A Ni interstitial in Sc₂Te₃ in Fddd was studied in the study of a defect in HSE06 (with r²SCAN+rVV10's lattice and size correction), where its HSE06 donor charge transition level below the conduction band minimum equals 0.32 eV and its HSE06 ionization energy of the deepest defect level, measured from the nearer band edge equals 0.29 eV. CoTi₂O₅ in Cmc2₁ was studied in r²SCAN+U, where its bulk modulus equals 183 GPa.